First-principles data

- Cu-doped Σ7 (0001) twist grain boundary of hcp Ru, substituting for Ru, 0.75 solute atoms per nm²: r2SCAN + Landauer transport (remark: this method missed its lab check on pure metals' clean boundaries; may not be converged) segregation-induced change in GB specific resistance 0.007 fΩ m², specific resistance 0.634 fΩ m², mean probability of electron backscattering at the interface 51.7 %, area-normalised Landauer conductance, G/A 0.8148 ×10¹⁵ S/m²
- interstitial O atom at the asymmetric Σ75 interface joining (3 -4 0) and (2 -11 10) faces of fcc Cu grains, 52.2° misorientation, site ranked 69 of 96 from the most stable by a learned potential, 1.04 solute atoms per nm²: r2SCAN + Landauer transport (remark: this method missed its lab check on pure metals' clean boundaries; it moved off that site as it relaxed) segregation-induced change in GB specific resistance 0.143 fΩ m², specific resistance 0.339 fΩ m², mean probability of electron backscattering at the interface 28.4 %, area-normalised Landauer conductance, G/A 0.8369 ×10¹⁵ S/m²
- N at the Σ7 (321)[-111] symmetric tilt grain boundary in bcc Mo, interstitial, 1.08 solute atoms per nm²: r2SCAN + Landauer transport (remark: this method missed its lab check on pure metals' clean boundaries; may not be converged) segregation-induced change in GB specific resistance 0.020 fΩ m², specific resistance 0.787 fΩ m², mean probability of electron backscattering at the interface 48.4 %, area-normalised Landauer conductance, G/A 0.6152 ×10¹⁵ S/m²